Simulation summary

Formula & Symmetry & Method & Bulk modulus [GPa] \\
\hline
LuNiSi & P-62m, #189 & DFT-r2SCAN & 132 \\
loellingite FeAs2 & - & r2SCAN+rVV10 & 155 \\
ArSi2O4 & F-43m & DFT-r2SCAN & 160 \\
CsNa3O2 & P-3m1, #164 & r2SCAN+rVV10 & 27 \\
Zr3Pd2CuGa3 & P-62m, #189 & DFT-r2SCAN & 143 \\
CsUOCl4 & P4/mcc, #124 & DFT-r2SCAN & 18 \\
YbAu & Pnma, #62 & DFT-r2SCAN & 68 \\
V2P & Pnma, #62 & DFT-r2SCAN & 219 \\